With r2SCAN+rVV10, we obtain for the reaction P-O + H2S → P-SH + H-O of one molecule with one P-O bond in Si₃₂P₄O₇₄ model of phosphosilicate glass with one phosphorus atom per eight silicon atoms (one 1.58 Å P–O bond chosen for a low transition state, attacked P bonded to 4 O, leaving O bonded to 1 P and 1 Si at 143° to the bond, in the product) (remark: the glass is a bond-switching model) a Bader charge of the attacked P of 3.34 e, a Bader charge of the leaving O of -1.48 e, a Bader charge of the molecule's S of -0.36 e and a Bader charge of the transferred H of 0.68 e.
With r2SCAN+rVV10, we obtain for the reaction P=O + H2 → P(H)-OH of one molecule with one P=O bond in borophosphosilicate glass with three B and two P to 14 Si (modelled as Si28B6P4O75) (at one 1.46 Å bond picked as typical, with the attacked P bonded to 4 O, and the double bond's O to 1 P, at the transition state) (remark: the glass is a bond-switching model) a Bader charge of the attacked P of 3.66 e, a Bader charge of the double bond's O of -1.39 e, a Bader charge of the molecule's attacking H of -0.43 e and a Bader charge of the transferred H of 0.46 e.